{"formula": "C", "sg": "Fd-3m", "case": "S on C's site next to a vacancy of C, charge -1, spin 1/2, about D3d symmetry, nucleus: S with 6 C at 1.97 Å, part of the defect and with the most spin", "xc": "HSE06", "quadrupole coupling eQVzz/h of ³³S [MHz]": -13.4, "field-gradient asymmetry η": 0.00, "net spin on the atom (in its Voronoi cell) [electrons]": 0.165, "net s spin on the atom (in its PAW sphere) [electrons]": 0.192, "net p spin on the atom (in its PAW sphere) [electrons]": -0.010, "net d spin on the atom (in its PAW sphere) [electrons]": 0.007}
{"formula": "c-Si", "case": "Zn at a substitutional site paired with S at a substitutional site, charge +1, spin 1/2, about Cs symmetry, nucleus: S with 3 Si at 2.34 to 2.35 Å and 1 Zn at 2.59 Å, part of the defect, 4.03 Å from the atom with the most spin", "xc": "DD-PBE0 on HSE06 geometries", "remark": "probably depends on the cell's size", "quadrupole coupling eQVzz/h of ³³S [MHz]": 16.9, "net spin on the atom (in its Voronoi cell) [electrons]": 0.006}